First-principles data

Q: What does PBEsol give for the band of the Si-O stretch of OH bonded to Si (mixed with the bend of OH bonded to Si; motion of the slab's own bonds; the lower in wavenumber of 2 such; 2 modes per cell) at the reacting site after the step O-Ru(C5H5)* + H2O + H2O → O-Ru(OH)* + CpH + H2O (earlier: RuCp2 binds at O-H and loses Cp as CpH) on SiO2(101) (α-cristobalite, 4.9 single silanols/nm²) (slab model with a cell area of 1.6 nm²) (remark: such values missed their lab check in r2SCAN+rVV10; the product may have lower forms)?
A: The intensity-weighted harmonic frequency ΣI_iω_i/ΣI_i is 873 cm-1.